Crystal & System & Method & Remark & Initial-state chemical shift of the O 1s binding energy from its mean in the defect-free film [eV] & Initial-state contribution to the O 1s binding energy shift, referenced to the same atom with no defect present [eV] \\
\hline
a-GaZnO (Ga:Zn = 1:2) & O atom (bonded to 2 Ga and 1 Zn; 2.91 Å from the defect) at interstitial H (charge +1; as a hydroxyl; nearest metals Zn at 2.3 Å, Zn at 2.5 Å, Ga at 2.6 Å, Zn at 2.8 Å and Ga at 2.9 Å) & r2SCAN meta-GGA & not checked against measurements; a learned potential made the glass; includes a lasting rearrangement of the glass; without the cell's charged background, about 0.2 eV higher per unit of positive charge; with the core hole its sign may differ & -0.22 & 0.01 \\